{"formula": "CoP2O7", "sg": "P-1, triclinic", "xc": "r2SCAN+U", "modulus of elasticity in shear [GPa]": 25.3, "elastic modulus (E) [GPa]": 58.3, "Poisson ratio": 0.15, "density ρ [g/cc]": 2.93, "hydrostatic bulk modulus [GPa]": 24.2, "Ranganathan–Ostoja-Starzewski anisotropy index": 2.8}